Calculated properties

With PBEsol on HSE06 geometries, we obtain for the As_Ge-V_Ge associate in diamond-cubic germanium (Fd-3m) (at the measured lattice, charge 0, spin 1/2, about Cs symmetry, nucleus: Ge with 4 Ge at 2.45 to 2.46 Å, 4.18 Å from the atom with the most spin) (remark: probably depends on the cell's size; sensitive to the k-mesh) a Voronoi spin population of the atom of 0.027 electrons. Calculations on the Se_P-V_In associate in ZB indium phosphide (charge -1, spin 1/2, about Cs symmetry, nucleus: Se with 3 In at 2.64 to 2.66 Å, part of the defect, 4.17 Å from the atom with the most spin) with DD-PBE0 on HSE06 geometries yield a Voronoi spin population of the atom of 0.005 electrons. Calculations on Au on Si's site next to Ga on Si's site in diamond cubic Si (Fd-3m) (charge -1, spin 1/2, about Cs symmetry, nucleus: Ga with 3 Si at 2.39 Å and 1 Au at 2.65 Å, part of the defect, 3.89 Å from the atom with the most spin) with r2SCAN on HSE06 geometries yield a Voronoi spin population of the atom of 0.009 electrons. With HSE06, we obtain for the Sc_Al-H_i associate in wurtzite aluminum nitride (P6_3mc) (charge 0, spin 1/2, about Cs symmetry, nucleus: Sc with 1 H at 2.03 Å and 4 N at 2.05 to 2.11 Å, part of the defect, 2.03 Å from the atom with the most spin) (remark: this charge is never the stable one) a Voronoi spin population of the atom of 0.024 electrons, a spin-up minus spin-down s occupation in the atom's PAW sphere of -0.001 electrons, a l = 1 component of the spin population in the atom's PAW sphere of 0.009 electrons and a d-projected spin magnetization within the atom's PAW sphere of 0.027 electrons. Calculations on Ge on Si's site next to Ge on Si's site in β-Si3N4 (P63/m) (charge -1, spin 1/2, about C1 symmetry, nucleus: Si with 4 N at 1.70 to 1.75 Å, 3.15 Å from the atom with the most spin) with r2SCAN on HSE06 geometries (remark: this charge is never the stable one) yield a Voronoi spin population of the atom of 0.008 electrons. Calculations on W_Hf in ordered Hf0.5Zr0.5O2 (Pc) (polar orthorhombic phase, Hf and Zr in alternate (001) planes, charge -2, spin 1, about C1 symmetry, nucleus: Zr with 7 O at 2.06 to 2.33 Å and 1 W at 2.87 Å, 2.87 Å from the atom with the most spin) with r2SCAN on HSE06 geometries (remark: this charge is never the stable one) yield a Voronoi spin population of the atom of -0.071 electrons. With HSE06, we obtain for the N_O-Sc_Hf associate in monoclinic hafnium oxide (charge +1, spin 1/2, on the O site with 3 Hf at a mean 2.08 Å, about C1 symmetry, nucleus: Hf with 7 O at 2.07 to 2.26 Å, 3.1 Å from the atom with the most spin) a Voronoi spin population of the atom of 0.006 electrons, a l = 1 component of the spin population in the atom's PAW sphere of 0.001 electrons and a d-projected spin magnetization within the atom's PAW sphere of 0.005 electrons. Calculations on Ni_Si in zinc-blende Si0.5Ge0.5 (an ordered alloy, charge -2, spin 1, about C3v symmetry, nucleus: Si with 4 Ge at 2.37 to 2.41 Å, 3.84 Å from the atom with the most spin, mean of 3 alike) with r2SCAN on HSE06 geometries yield a Voronoi spin population of the atom of 0.019 electrons. Calculations on the Al_Si-N_O associate in zircon-type ZrSiO4 (charge +3, spin 1/2, about C1 symmetry, nucleus: Si with 4 O at 1.62 to 1.64 Å, 3.04 Å from the atom with the most spin) with HSE06 yield a Voronoi spin population of the atom of 0.001 electrons. With HSE06, we obtain for vanadium (V, which isn't a vacancy) on Zr's site in monoclinic ZrO2 (P21/c) (charge -2, spin 3/2, about C1 symmetry, nucleus: Zr with 7 O at 2.03 to 2.28 Å, 3.14 Å from the atom with the most spin) a Voronoi spin population of the atom of 0.005 electrons, a spin-up minus spin-down s occupation in the atom's PAW sphere of 0.001 electrons and a d-projected spin magnetization within the atom's PAW sphere of 0.003 electrons. With r2SCAN on HSE06 geometries, we obtain for F on O's site next to Sc on Mg's site in MgO (Fm-3m) (charge +1, spin 1/2, about C2v symmetry, nucleus: F with 5 Mg at 2.08 to 2.24 Å and 1 Sc at 2.26 Å, part of the defect, 2.26 Å from the atom with the most spin) a Voronoi spin population of the atom of 0.044 electrons. With r2SCAN on HSE06 geometries, we obtain for the Ga_As-Ga_As associate in zinc-blende gallium arsenide (charge +1, spin 1/2, about Cs symmetry, nucleus: Ga with 4 Ga at 2.56 to 2.91 Å, part of the defect and with the most spin) (remark: the ground state is unsure) a Voronoi spin population of the atom of 0.219 electrons. Calculations on Mn_Si in β-silicon carbide (3C polytype, charge -1, spin 2, about Cs symmetry, nucleus: Si with 4 C at 1.82 to 1.89 Å, 3.11 Å from the atom with the most spin, mean of 2 alike) with PBEsol on HSE06 geometries yield a Voronoi spin population of the atom of 0.030 electrons. Calculations on Bi on Y's site in cubic Y2O3 (Ia-3) (charge +1, spin 1/2, on the Y site with 6 O at a mean 2.28 Å, about S6 symmetry, nucleus: Bi with 6 O at 2.25 to 2.26 Å, part of the defect and with the most spin) with HSE06 (remark: this charge is never the stable one) yield a Voronoi spin population of the atom of 0.182 electrons, a spin-up minus spin-down s occupation in the atom's PAW sphere of 0.234 electrons, a l = 1 component of the spin population in the atom's PAW sphere of -0.044 electrons and a d-projected spin magnetization within the atom's PAW sphere of -0.001 electrons. With r2SCAN on HSE06 geometries, we obtain for the C_B-Si_B associate in zinc-blende boron nitride (charge +1, spin 1/2, about Cs symmetry, nucleus: C with 3 N at 1.45 Å, part of the defect and with the most spin) (remark: this charge is never the stable one) a Voronoi spin population of the atom of 0.619 electrons. With r2SCAN on HSE06 geometries, we obtain for Na_C in cubic diamond (carbon) (charge -1, spin 1, about C2v symmetry, nucleus: C with 4 C at 1.47 to 1.55 Å, 1.47 Å from the atom with the most spin, mean of 6 alike) a Voronoi spin population of the atom of -0.007 electrons.